{"compound": "zinc-blende BN", "system": "vacancy-H pair (v_B–Hᵢ), charge 0, spin 1, about C3v symmetry, nucleus: B with 4 N at 1.53 to 1.58 Å, 1.53 Å from the atom with the most spin, mean of 6 alike", "method": "r2SCAN on HSE06 geometries", "¹¹B nuclear quadrupole coupling eQV_zz/h [MHz]": -0.37, "Voronoi spin population of the atom [electrons]": -0.004}
{"compound": "cubic AlRh", "space_group": "Pm3̄m, cubic", "system": "Mo impurity, element-rich limits at μi = μi(pure element) or where a vacancy formation energy reaches zero, other compounds neglected", "method": "PBEsol on r2SCAN geometries", "remark": "the same calculation in r2SCAN missed its lab check", "Q (V_Rh mechanism, equilibrium, Rh-rich, from the most stable site) [eV]": 6.09, "activation energy for Al-vacancy-mediated diffusion at equilibrium under Rh-rich conditions, referenced to the most stable site [eV]": 3.03, "activation energy for Rh-vacancy-mediated diffusion at equilibrium under Al-rich conditions, referenced to the most stable site [eV]": 3.51, "Q (V_Al mechanism, equilibrium, Al-rich, from the most stable site) [eV]": 8.19}
{"compound": "cubic Y2O3", "space_group": "Ia-3", "system": "F on O's site next to Si on Y's site, charge +2, on the Y site with 6 O at 2.25 to 2.33 Å", "method": "r²SCAN", "⟨q_Bader⟩ over 3 O atoms at 3.6 Å from the defect centre [e]": -1.45, "net Bader charge of one oxygen atom located 4.0 Å from the centre of the defect [e]": -1.45, "net Bader charge of one yttrium atom located 4.1 Å from the centre of the defect [e]": 2.19, "net Bader charge of one oxygen atom located 4.2 Å from the centre of the defect [e]": -1.46, "net Bader charge of one oxygen atom located 4.3 Å from the centre of the defect [e]": -1.45, "net Bader charge of one yttrium atom located 4.4 Å from the centre of the defect [e]": 2.19}
{"compound": "amorphous mixed oxide of indium, gallium and zinc in the atomic proportions 1:4:1", "system": "Zn atom (bonded to 5 O; 3.81 Å from the defect) at an O vacancy holding two H (charge +2; as one H on metal and a hydroxyl; the missing O was bonded to 3 Ga and 1 Zn; nearest metals Ga at 1.8 Å, Ga at 2.0 Å, Ga at 2.4 Å, Zn at 2.7 Å and Ga at 3.5 Å)", "method": "r²SCAN", "remark": "such values missed their lab check; a learned potential made the glass; the sign means little, as η is near 1", "electric quadrupole interaction constant C_Q(⁶⁷Zn) [MHz]": -10.9, "electric field gradient asymmetry parameter": 0.90}
{"compound": "hydroxylated monoclinic ZrO2(001), with 7.5 bridging OH per nm²", "system": "C atom (in C7H12HfNO; bonded to H, 2 C and Hf; one of 5 alike) of the adsorbed product of the step O-Hf(C5H5)(NMe2)2* + H2O → O-Hf(C5H5)(NMe2)(OH)* + HNMe2 (earlier: HfCp(NMe2)3 binds at O-H and loses NMe2 as HNMe2), coverage 0.93 per nm²", "method": "PBEsol ΔSCF on r2SCAN+rVV10 geometries", "remark": "its lab check passed, but had no case like this; the product may have lower forms", "C 1s binding energy (referenced to the vacuum level of the adsorbate-free surface, calibrated to one measured line) [eV]": 289.69}
{"compound": "m-HfO₂", "system": "Hg-on-Hf substitution (HgHf), charge -3, spin 1/2, about C1 symmetry, nucleus: Hf with 7 O at 2.06 to 2.21 Å, 3.89 Å from the atom with the most spin", "method": "r2SCAN on HSE06 geometries", "remark": "this charge is never the stable one", "Voronoi spin population of the atom [electrons]": 0.012}
{"compound": "Re_3/TiO₂(110) (rutile, clean surface)", "system": "non-reacted adsorption configuration", "method": "r2SCAN+rVV10", "remark": "this method missed its lab check; depends on the slab's thickness; the flat form isn't level", "ΔE(upright or heaped − flat-lying) [eV]": -0.43}
{"compound": "silicon-rich hydrogenated amorphous silicon nitride (SiN:H) with 13% H (modelled as Si52N56H16)", "system": "one He atom, at one cell's lowest site, centred 2.74 Å from the nearest atom of the undisturbed glass, closest contact He to H 2.75 Å", "method": "r2SCAN on r2SCAN+rVV10 geometries", "remark": "not checked against measurements; the glass is a bond-switching model", "dissolution energy (referenced to the free gas, negative if favorable) [eV]": 0.01}
{"compound": "zircon-type HfSiO₄", "system": "Ni-on-Hf substitution (NiHf), charge -1, spin 3/2, about Cs symmetry, nucleus: Hf with 8 O at 2.10 to 2.29 Å, 3.5 Å from the atom with the most spin, mean of 2 alike", "method": "HSE", "remark": "hardly checked against measurements for such a metal; the isotropic part lacks core polarization", "¹⁷⁷Hf HFC principal value Aii (lowest in magnitude) [MHz]": -2.31, "intermediate-magnitude principal value of the ¹⁷⁷Hf hyperfine tensor [MHz]": -2.68, "principal component of A(¹⁷⁷Hf) with the largest absolute value [MHz]": -2.83}
{"compound": "orthorhombic (Pca2_1) HfO₂(111) ferroelectric capacitor with Ru(0001) electrodes at zero bias", "system": "6 cation planes thick, hcp Ru strained to fit the film, abrupt single-domain model, polarization counted from cubic fluorite, with 1/2 O removed and 1/2 N added for each outermost cation at its top interface, at the bottom electrode", "method": "r2SCAN+rVV10", "remark": "this method missed its lab check; includes any change in the interface's bonding", "electron barrier with polarization pointing away from the electrode minus that with it pointing toward the electrode [eV]": -0.30, "effective screening length [Å]": -0.040}
{"compound": "first transition state in the aqueous cleavage of the Si-N bond of SiF3-N(SiH3)2 (a cluster model of silicon nitride) by H2O2 (keeping its O-O bond)", "system": "3 further explicit waters, etchant at 1 mol/L, associative path; at this point: Si-O forms", "method": "ωB97M-V/SMD//B3LYP-D4", "Wiberg bond index of the Si–N bond to the leaving group": 0.81, "charge of the central Si in Knizia's intrinsic atomic orbital scheme [e]": 2.01, "IAO charge on the leaving N [e]": -1.35, "Si-O Wiberg bond order (forming bond)": 0.19}
{"compound": "bare RuO2(110)", "system": "ordered monolayer of the amine C18H39N (R-NH2 → RNH2*, R = octadecyl), 2.55 molecules per nm², 1 per cell", "method": "rev-vdW-DF2", "remark": "r2SCAN+rVV10's magnetism here may be an artefact; without spin, though the layer may be magnetic", "count of tail torsion angles in the gauche state [per cell]": 0, "⟨N_bonds⟩ (molecule–surface) [per molecule]": 1, "adsorbate–surface N–Ru bond length [Å]": 2.16}
{"compound": "extra Mo atom in ordinary-density amorphous SiO₂ built by bond switching", "system": "q = +3, midgap Fermi level, mean over the most stable site in each supercell", "method": "r2SCAN+rVV10 on r2SCAN geometries", "remark": "not checked against measurements; the glass is a bond-switching model", "dissolution energy relative to bulk Mo [eV]": 8.15, "E_sol vs. isolated Mo atom [eV]": 2.16}
{"compound": "H-transfer step from adsorbed CH₂C to the Ir(100) surface, CH₂C* → CHC* + H*", "method": "r2SCAN+rVV10//rev-vdW-DF2", "remark": "not checked against measurements", "ΔE_rxn (species adsorbed separately) [eV]": -0.43}
{"compound": "cubic BAs", "space_group": "F-43m", "system": "Hf on B's site, charge -1, Hf relaxed off the site, like an interstitial beside a vacancy, no free-carrier scattering, 1e20 defects/cm³, 300 K, relaxation-time approximation", "method": "HSE06 (partly with r2SCAN force constants) + T-matrix and Boltzmann transport", "remark": "the same calculation in r2SCAN missed its lab check on dopants that give free carriers; may not be converged in the phonon mesh; rough, as its electronic state depends on the k-points; rough, as a distortion around the defect is nearly unstable", "frequency below which phonons contribute 50% of κL [THz]": 1.0, "phonon mean free path at 50% cumulative thermal conductivity [nm]": 840}
{"compound": "amorphous Ga-Zn-O with Ga:Zn = 5:1", "system": "Ga atom (bonded to 4 O; 3.90 Å from the defect) at an O vacancy holding one H (charge -1; as H on metal; the missing O was bonded to 3 Ga; nearest metals Ga at 1.5 Å, Ga at 1.5 Å, Ga at 1.8 Å, Ga at 3.3 Å and Ga at 3.5 Å)", "method": "r²SCAN", "remark": "not checked against measurements; a learned potential made the glass; metals trap two of the electrons; without the cell's charged background, about 0.2 eV higher per unit of positive charge; with the core hole its sign may differ", "initial-state Ga 1s core-level shift (CLS) from the mean Ga binding energy in the defect-free film [eV]": 0.20, "change in the atom's initial-state Ga 1s binding energy on introducing the defect [eV]": -0.02}